native tungsten oxide, modeled as amorphous WO3 with 4.1 OH groups per nm², relative to amorphous SiO2 with 4.1 OH groups per nm², initial uptake of tetrakis(dimethylamido)molybdenum with no inhibitor, at 10 Pa precursor
functional: transition-state theory on rev-vdW-DF2//r²SCAN+rVV10 (no better than guessing on published processes)
remark: this method missed its lab check on sticking probabilities; first steps on ideal surfaces, not a film's selectivity; one patch of a glass that a learned potential made; the slab has a lower form; this approach missed its lab check on selectivity; uptake on SiO2 may be too high
decimal log of the ratio of uptake rates on oxidized W and on SiO2 at 150 °C: 0.0
decimal log of the ratio of uptake rates on oxidized W and on SiO2 at 250 °C: 0.0
decimal log of the ratio of uptake rates on oxidized W and on SiO2 at 350 °C: 0.0